Calculated properties

Compound, Case, Functional, Remark, ΔE_diss(0 K) [eV]
the gas-phase dissociation GaBr3(NCMe)⁺ → GaBr3 + MeCN⁺, NCMe: acetonitrile, ωB97M-V//ωB97X-D3(BJ), not checked against measurements, 3.54
reaction RuCl₂(OH)⁺(g) → RuCl(OH)(g) + Cl⁺(g), -, ωB97M-V//ωB97X-D3(BJ), not checked against measurements, 6.29
gas-phase dissociation GaMeI2⁺ → GaI2 + CH3⁺, -, ωB97M-V//ωB97X-D3(BJ), not checked against measurements, 3.72
loss of H⁻ from gaseous RhH(OAc)₂⁻ to give Rh(OAc)₂, -, ωB97M-V//ωB97X-D3(BJ), not checked against measurements, 3.37